[HISS] Cu3Al4 (R-3m), tin at the aluminum position (SnAl) (next to 6 Al and 6 Cu), x_Sn = 25%: mean density of states in a window of roughly ±0.4 eV centred on E_F = 0.263 states/eV per atom